formula  symmetry  method  remark  highest optical phonon frequency at Γ [cm^-1]
SnNb3S6  P63/mcm  r2SCAN  without LO-TO splitting  400
C16H20NiO10  No. 2  r2SCAN+rVV10  has imaginary modes; without LO-TO splitting  3555
Cs2KFeF6  No. 225  r2SCAN+U  without LO-TO splitting  514
manganese(II) tetrafluoroborate  No. 62  r2SCAN+U  has imaginary modes; without LO-TO splitting  1239
Ba4AgAuO6  No. 63  r2SCAN  without LO-TO splitting  584
potassium monophosphide  No. 19  r2SCAN+rVV10  without LO-TO splitting  373
Ba2GeTe4  No. 40  r2SCAN+rVV10  without LO-TO splitting  225
Ba3Mn2TaO9  C2/m  r2SCAN+U  has imaginary modes; without LO-TO splitting  783
Na8TiAs4  No. 227  r2SCAN  without LO-TO splitting  317
aluminum selenite  No. 176  r2SCAN  without LO-TO splitting  987
MgAs2O4  No. 135  r2SCAN  without LO-TO splitting  853
TlIn3S5  No. 12  r2SCAN  without LO-TO splitting  340
BiRuO4  No. 63  r2SCAN  without LO-TO splitting  814
germanium ditelluride  No. 122  r2SCAN+rVV10  without LO-TO splitting  238
Cu3TeS3F  No. 160  r2SCAN  without LO-TO splitting  359
MgHg2Se2S  No. 36  r2SCAN+rVV10  without LO-TO splitting  362
NiSc2SnO6  No. 146  r2SCAN+U  without LO-TO splitting  651
rock-salt YSb  Fm-3m  r2SCAN+rVV10  without LO-TO splitting  164
MgZnTe2  Pmc21  r2SCAN+rVV10  without LO-TO splitting  265
YAl2Si2  No. 164  r2SCAN  without LO-TO splitting  385
Fe3Co4Ge2  No. 164  r2SCAN  without LO-TO splitting  283
Rh3P2  No. 115  r2SCAN  has imaginary modes; without LO-TO splitting  413
CuMg2AlSe4  No. 121  r2SCAN  without LO-TO splitting  349
KLiRhF5  No. 15  r2SCAN  has imaginary modes; without LO-TO splitting  597
LiMnF4·H2O  No. 62  r2SCAN+U  without LO-TO splitting  3749
Ba2AgSb  No. 225  r2SCAN+rVV10  without LO-TO splitting  97
Mg2ScMoO6  No. 1  r2SCAN+U  without LO-TO splitting  775
Ba3Pb2(BO3)3Cl  No. 20  r2SCAN  without LO-TO splitting  1279
MnBr2  P-3m1  r2SCAN+U+rVV10  without LO-TO splitting  215
Tl4ThTe4  No. 12  r2SCAN+rVV10  without LO-TO splitting  132
In4Te3  Pnnm  r2SCAN+rVV10  without LO-TO splitting  205
RbScCr2O8  P-3m1  r2SCAN  has imaginary modes; without LO-TO splitting  1039